DFT results

Calculations on a bilayer of ZrSSe (Se-Zr-S from the bottom) on ZrSSe (S-Zr-Se from the bottom) in AbC AbC stacking (stacking order: bottom → top, anions: uppercase) with LDA (remark: not checked against measurements) yield an interlayer spacing between the facing atomic planes of 2.791 Å, an interlayer shear mode of rigid layers of 24.1 cm-1 and an interlayer breathing mode of rigid layers of 42.7 cm-1.
Calculations on C on Si's site near the interface of nitrided SiO2 on 4H-SiC(11-20) (0.9 Å into the 4H-SiC from interface 1, at a site bonded to 1 C + 2 N + 1 O) with HSE06 (remark: one site in one model) yield a net spin moment (charge state 0) of 0.00 μB, a length of the C atom's shortest bond, to O (charge state 0) of 1.414 Å and an intrinsic atomic orbital (IAO) charge of the C atom (charge state 0) of 0.47 e.
With r2SCAN on HSE06 geometries, we obtain for substitutional Ir on the Zr site in baddeleyite (O<sub>2</sub>Zr) (charge +1, spin 1, about C1 symmetry, nucleus: O with 1 Ir at 1.98 Å and 3 Zr at 2.22 to 2.39 Å, 1.98 Å from the atom with the most spin) (remark: the ground state is unsure; in a test radical the isotropic part was over 25% off the all-electron value) an isotropic ¹⁷O hyperfine coupling a of -11.4 MHz and an axial ¹⁷O hyperfine coupling b (A∥ = a + 2b) of 6.38 MHz.
With PBEsol, we obtain for CoO<sub>2</sub>Pt [R-3m, rhombohedral] (delafossite structure, uniaxial tension along [10-10], all other stress components relaxed) (remark: not checked against measurements) an engineering tensile strain at the peak stress of 17.5 %.
Calculations on Sn interstitial migration in B<sub>2</sub>Zr [P6/mmm, hexagonal] with r2SCAN yield a Bader charge of Sn (at the transition state) of -0.06 e, a magnetic moment of Sn (at the transition state) of 0 μB, a relaxation volume (at the transition state) of 36.0 Å³, a shortest Sn-B distance (at the transition state) of 2.34 Å and a shortest Sn-Zr distance (at the transition state) of 2.61 Å.
Calculations on C_N at an (a+c)-type threading mixed dislocation in AlN [P6<sub>3</sub>mc, hexagonal] (1/3⟨11-23⟩ dislocation on (1-100), line parallel to [0001], energetically preferred core among those found, defect–defect distance along the line 10.0 Å) with HSE06 on r2SCAN geometries (remark: the same calculation in r2SCAN missed its lab check in Si; may not be converged with the cell's size) yield a binding energy to the dislocation (positive if they attract, charge -1) of 1.09 eV, a binding energy to the dislocation (positive if they attract, charge +1) of 3.64 eV and a binding energy to the dislocation (positive if they attract, charge 0) of 1.94 eV.
With HSE06, we obtain for substitutional W on the Ga site in zinc blende AsGa [F-43m, cubic] (charge 0, spin 1/2, about D2d symmetry, nucleus: Ga with 4 As at 2.45 to 2.47 Å, 4.02 Å from the atom with the most spin, mean of 8 alike) (remark: the ground state is unsure; the isotropic part lacks core polarization) a principal ⁶⁹Ga hyperfine value (smallest in size) of 12.6 MHz, a principal ⁶⁹Ga hyperfine value (middle in size) of 13.1 MHz and a principal ⁶⁹Ga hyperfine value (largest in size) of 17.0 MHz.
Calculations on Fe impurity in NV [P-6m2, hexagonal] (chemical-potential range limited by precipitation of the pure elements or by vacancies forming spontaneously, without other compounds as competing phases) with PBEsol on r2SCAN geometries (remark: the same calculation in r2SCAN missed its lab check) yield an equilibrium activation energy of diffusion by V vacancies, from its most stable site (V-rich) of 7.19 eV and an equilibrium activation energy of diffusion by V vacancies, from its most stable site (N-rich) of 4.44 eV.
With PBEsol on r2SCAN+rVV10 geometries, we obtain for a free-standing (-111) slab of monoclinic (P21/c) ZrO<sub>2</sub> with 6 cation layers (2 × H<sub>2</sub>O on each surface, 2 Al replacing Zr with 1 O vacancy per 44 Å², dopants in cation layer 1) (remark: not checked against measurements; includes a lasting rearrangement of the host; sensitive to the arrangement of H) a change on doping in the vacuum-level step (face near the dopants minus far face) of -0.70 eV.
Calculations on Al interstitial migration in B<sub>2</sub>Hf [P6/mmm, hexagonal] with PBEsol on r2SCAN geometries (remark: not checked against measurements; may not be converged with the cell's size) yield a solution energy at the highest saddle (against bulk Al) of 13.30 eV.
With HSE06 on r2SCAN geometries, we obtain for the O atom (of those within 4 Å) whose 1s level changes most at an O vacancy holding one H (charge -1; with two electrons trapped on metals) in amorphous indium gallium zinc oxide with an atomic ratio of In:Ga:Zn = 2:3:1 (remark: such values missed their lab check; a learned potential made the glass; some sites may ionize in a larger cell; some sites aren't minima in HSE06; some sites include a lasting rearrangement of the glass; most sites are probably less stable than at charge +1) a size of the quadrupole coupling C_Q of ¹⁷O (mean over 30 sites) of 4.19 MHz, a size of the quadrupole coupling C_Q of ¹⁷O (lowest of 30 sites) of 2.44 MHz, a size of the quadrupole coupling C_Q of ¹⁷O (highest of 30 sites) of 7.12 MHz, a scatter (1σ) of the size of the quadrupole coupling C_Q of ¹⁷O (over 30 sites) of 1.37 MHz, a size of the quadrupole coupling C_Q of ¹⁷O (mean over the 4 sites where it's bonded to 2 In and 1 Ga) of 5.36 MHz and a size of the quadrupole coupling C_Q of ¹⁷O (mean over the 3 sites where it's bonded to 2 In and 2 Ga) of 2.94 MHz.
Calculations on an ordered monolayer of the amine C8H19N (R-NH2 → RNH2*, R = octyl) on pristine (110) face of RuAl (3.19 × 10¹⁴ molecules/cm², 2 per cell) with optB88-vdW on rev-vdW-DF2 geometries (remark: this kind of calculation missed its lab check; r2SCAN+rVV10's magnetism here may be an artefact; such changes were mostly too negative; noisy by about 0.05 eV) yield a change in work function on coating of -2.30 eV.
With rev-vdW-DF2//r2SCAN+rVV10, we obtain for the etch step HCl(g) → Cl (on 2 La) + H (on 1 O), with the surface's La-O formed (HCl splitting its H-Cl bond, starting over La and O) on h-La<sub>2</sub>O<sub>3</sub>(0001), bare (computational cell spanning 1.20 nm² in the surface plane) (remark: not checked against measurements) a reaction energy (from the separated reactants to the product) of -1.70 eV.
Calculations on the reaction O-H* + AsCl3 → O-AsCl2* + HCl (first ligand exchange) on hydroxylated α-Al<sub>2</sub>O<sub>3</sub>(0001) (15.3 bridging OH nm⁻²) (calculated in a cell of 1.37 square nanometers) with HSE06-D3(BJ)//r2SCAN+rVV10 yield a theoretical gap of the thin slab with its surface states (before the step) of 5.65 eV, a highest occupied level of the slab (before the step, relative to vacuum) of -6.32 eV, a lowest unoccupied level of the slab (before the step, relative to vacuum) of -0.67 eV, a theoretical gap of the thin slab with its surface states (after the step, with any gaseous product gone) of 5.70 eV, a highest occupied level of the slab (after the step, with any gaseous product gone, relative to vacuum) of -7.32 eV and a lowest unoccupied level of the slab (after the step, with any gaseous product gone, relative to vacuum) of -1.62 eV.
Calculations on Ba on Hf's site next to Ta on Hf's site in monoclinic HfO2 [P21/c] (net spin 1 μB at charge -2 and 2 μB at charge -3) with HISS (remark: the spin is unsure; the pair isn't bound at some charges; such values missed their lab check) yield a relaxation energy (charge -2, from the geometry of charge -3) of 0.92 eV, a Huang Rhys factor (charge -2, from the geometry of charge -3) of 18, an effective phonon energy (charge -2, along the -2/-3 configuration coordinate) of 42 meV, a relaxation energy (charge -3, from the geometry of charge -2) of 0.83 eV, a Huang Rhys factor (charge -3, from the geometry of charge -2) of 17 and an effective phonon energy (charge -3, along the -2/-3 configuration coordinate) of 40 meV.
Calculations on an In atom (bonded to 5 O at 2.02 to 2.26 Å) in amorphous indium gallium zinc oxide with an atomic ratio of In:Ga:Zn = 3:1:1 (defect-free quenched configuration #5) with r2SCAN (remark: such values missed their lab check, which had only other elements; a learned potential made the glass) yield a quadrupole coupling C_Q of ¹¹⁵In of -241 MHz and a field-gradient asymmetry η of 0.32.
Calculations on the reaction MoO2(acac)2* → MoO2(CH3C(O)CC(CH3)O)(acac)* + H* on Mo(110) precovered with 9.1 NH per nm² (1.75 nm² cell, acac: acetylacetonate) with harmonic transition-state theory on RPBE//rev-vdW-DF2 (remark: the layer has a lower arrangement that the search missed; the layer rearranges into a higher form than its reference, and a lower one may exist; any barrier to entering the layer is left out; may be too fast, as any rise to the separated fragments isn't counted) yield a log10 of the reaction probability per collision from the gas (300 °C, if the layer doesn't block it) of -9.9.
With LAK on r2SCAN geometries, we obtain for an O atom (of a hydroxyl; neighbours In at 2.20 Å (which has 6 O), In at 2.22 Å (6 O), In at 2.37 Å (6 O); H at 1.020 Å; 1.02 Å from the defect) at interstitial H (charge -1; as a hydroxyl; nearest metals In at 2.5 Å, In at 2.5 Å, In at 2.7 Å, Zn at 2.8 Å and In at 2.9 Å) in amorphous In-Zn oxide (In:Zn = 1:1) (remark: such values missed their lab check; a learned potential made the glass; it may ionize in a larger cell; metals trap two of the electrons, and in HSE06 such forms are almost never as stable as charge +1) a quadrupole coupling C_Q of ¹⁷O of -4.86 MHz and a field-gradient asymmetry η of 0.21.
With r2SCAN ΔSCF on r2SCAN+rVV10 geometries, we obtain for a Cl atom (bonded to W; one of 3 alike) of intact adsorbed WCl5 on α-cristobalite SiO<sub>2</sub> (101) with silanol number α<sub>OH</sub> = 4.9 nm⁻² (single silanols) (0.61 nm⁻² coverage) (remark: not checked against measurements) an initial-state part of the Cl 2p3/2 shift (relative to Cl bonded to H in gaseous HCl) of 0.04 eV.
Calculations on (Li, Ta)-codoped GaN in the rocksalt structure (12.5% and 12.5% of cation sites, respectively) (zero external stress, random alloy modelled by one Ga<sub>36</sub>Li<sub>6</sub>Ta<sub>6</sub>N<sub>48</sub> SQS) with r2SCAN+rVV10 yield a mean Bader charge of Ga of 1.74 e, a mean Bader charge of Ta of 2.64 e, a mean Bader charge of Li of 0.89 e and a mean Bader charge of N of -1.75 e.
With HSE06 (partly with r2SCAN force constants) + T-matrix and Boltzmann transport, we obtain for an Al interstitial defect in diamond cubic Si [Fd-3m, cubic] (net charge +2, 1 unpaired e⁻, 1E20 defects/cc, free-carrier scattering omitted) (remark: the same calculation in r2SCAN missed its lab check on dopants that give free carriers; leaves out scattering by the defect's spin or reorientation) a lattice thermal conductivity at 300 K (free paths limited by boundaries to 20 nm) of 14.0 W/(m K), a lattice thermal conductivity at 300 K (free paths limited by boundaries to 100 nm) of 29.2 W/(m K) and a lattice thermal conductivity at 300 K (free paths limited by boundaries to 1000 nm) of 54.2 W/(m K).
Calculations on the ligand transfer F* + AlCl3 → Cl* + AlFCl2, which hands Cl to a top Li atom (originally bonded to 5 F) on LiF (100) (simulation cell with a 1.18 nm² cross-section parallel to the surface) with HSE06-D3(BJ)//r2SCAN+rVV10 (remark: not checked against measurements) yield an adsorption energy before reaction (negative if bound) of -2.12 eV, a reaction energy (from the separated reactants to the separated products) of -0.06 eV, a reaction energy (from the separated reactants to the adsorbed products, before desorption) of -2.06 eV and a desorption energy of the gaseous product of 2.00 eV.
With r2SCAN+rVV10, we obtain for the band of the Ga-O stretch of O bonded to Ga and Si (one mode per cell) at the reacting site before the step O-H* + O-SiH2(NEt2)* → (O)2SiH2* + HNEt2 (earlier: SiH2(NEt2)2 binds at O-H and loses NEt2 as HNEt2) on a-InGaZnO<sub>4</sub> with 6.9 surface OH sites per nm² (cell covering 1.2 square nanometres) (remark: such values missed their lab check in r2SCAN+rVV10; one small patch, and a learned potential made the glass) a harmonic wavenumber of 591 cm-1.
Calculations on substitutional Ge on the C site in CW [P-6m2, hexagonal] with r2SCAN yield a Bader charge of Ge of -0.47 e, a magnetic moment of Ge of 0 μB, a relaxation volume of 11.5 Å³, a shortest Ge-W distance of 2.34 Å and a shortest Ge-C distance of 2.85 Å.